According to r²SCAN+U, the (100) facet of marinite Li2MnO8S2 (terminated by O (out of SO), with S (out of SO) and O beneath) has an E − E_VBM of occupied surface states of 0.70 eV and a direction-averaged surface stress (tensile positive) of -0.4 N/m.
According to r2SCAN meta-GGA, the (100) facet of Ag4Bi2O5 (Pnna) (O-terminated, with Ag beneath) has an E − E_VBM of occupied surface states of 0.63 eV and a direction-averaged surface stress (tensile positive) of 0.2 N/m.
At the r²SCAN+U level, the (10-12) surface of LaCrTeO6 (P-31c) (ending in 2 O over 2 O and CrTe) shows an E − E_VBM of occupied surface states of 1.14 eV, a depth of empty surface states below the conduction band minimum of 1.05 eV and a direction-averaged surface stress (tensile positive) of 1.0 N/m.
According to r²SCAN+U, the (001) surface of Co3Cr4(PO4)6 (P-1) (ending in O over Cr, O and P) has an E − E_VBM of occupied surface states of 0.19 eV, a depth of empty surface states below the conduction band minimum of 0.29 eV and a direction-averaged surface stress (tensile positive) of 0.0 N/m.
According to r2SCAN meta-GGA, the (10-11) surface of KScO2 (R-3m) (ending in half a plane of K over O) has an E − E_VBM of occupied surface states of 0.16 eV and a direction-averaged surface stress (tensile positive) of 0.5 N/m.
At the r2SCAN meta-GGA level, the (010) surface of MgZn3O4 (Pmn21) (ending in Zn2O2 over MgZnO2) shows an E − E_VBM of occupied surface states of 0.30 eV and a direction-averaged surface stress (tensile positive) of -1.5 N/m.
According to r2SCAN meta-GGA, the (102) facet of Bi2GdIO4 (P4/mmm) (O-terminated, with O and GdBi2I beneath) has an E − E_VBM of occupied surface states of 0.69 eV and a direction-averaged surface stress (tensile positive) of 0.7 N/m.
At the r2SCAN meta-GGA level, the (101) surface of keatite (SiO2) (P43212) (ending in SiO over O) shows an E − E_VBM of occupied surface states of 2.87 eV, a depth of empty surface states below the conduction band minimum of 1.35 eV and a direction-averaged surface stress (tensile positive) of -0.1 N/m.
At the r2SCAN meta-GGA level, the (100) facet of O4SnTi (Cmmm) (O-terminated, with TiSnO2 beneath) shows an E − E_VBM of occupied surface states of 0.44 eV and a direction-averaged surface stress (tensile positive) of 1.0 N/m.
At the r2SCAN meta-GGA level, the (10-10) facet of CaF6Zn2 (P-31m) (terminated by a half layer of CaF2, with Zn beneath) shows an E − E_VBM of occupied surface states of 0.30 eV and a direction-averaged surface stress (tensile positive) of -0.3 N/m.
At the r2SCAN meta-GGA level, the (10-12) facet of LaO8P2Sc (P-3m1) (O-terminated, with PO3 beneath) shows an E − E_VBM of occupied surface states of 0.59 eV and a direction-averaged surface stress (tensile positive) of 1.1 N/m.
According to r²SCAN+rVV10, the (201) facet of stibnite S3Sb2 (S-terminated, with 2 Sb beneath) has an E − E_VBM of occupied surface states of 0.10 eV, a depth of empty surface states below the conduction band minimum of 0.14 eV and a direction-averaged surface stress (tensile positive) of 0.2 N/m.
According to r2SCAN meta-GGA, the (100) facet of BaO2Sn (P21/c) (O-terminated, with Sn and O beneath) has an E − E_VBM of occupied surface states of 0.11 eV and a direction-averaged surface stress (tensile positive) of -0.3 N/m.
According to r2SCAN meta-GGA, the (010) surface of Li2CdSiO4 (Pmn21) (ending in Li2O2 over O) has an E − E_VBM of occupied surface states of 0.16 eV and a direction-averaged surface stress (tensile positive) of -0.1 N/m.
According to r2SCAN meta-GGA, the (130) facet of AgO5PSn (C2/c) (terminated by 2 O, with 2 O and O beneath) has an E − E_VBM of occupied surface states of 0.20 eV, a depth of empty surface states below the conduction band minimum of 0.89 eV and a direction-averaged surface stress (tensile positive) of 2.1 N/m.
At the r2SCAN meta-GGA level, the (011) facet of I2O8U (P21/c) (I-terminated, with O beneath) shows an E − E_VBM of occupied surface states of 0.45 eV, a depth of empty surface states below the conduction band minimum of 0.12 eV and a direction-averaged surface stress (tensile positive) of -0.2 N/m.